DFT results

* Cu₃Al (Pmmn, No. 59), defect pair of a Cu-site vacancy and O at an interstitial site, Cu vacancy at the 4e site, setting with a < b: DFT (r2SCAN) (remark: not checked against measurements; a lower pair with a displaced host atom isn't counted) ΔE_f relative to the most stable O site (Cu-rich limit set by E_f = 0 for a native defect) 0.15 eV, ΔE_f relative to the most stable O site (Al-rich limit set by E_f = 0 for a native defect) 0.08 eV, relative formation energy of O (most stable site = 0) at chemical potentials midway between the two limits 0.08 eV
* cobalt disilicide (CoSi₂) (Fm3̄m, No. 225), O at an interstitial site, with one cobalt atom dislodged from its original site: RPBE (remark: not checked against measurements) ΔE_f relative to the most stable O site (Co-rich limit set by E_f = 0 for a native defect) 0.00 eV, ΔE_f relative to the most stable O site (Si-rich limit set by E_f = 0 for a native defect) 0.66 eV, relative formation energy of O (most stable site = 0) at chemical potentials midway between the two limits 0.21 eV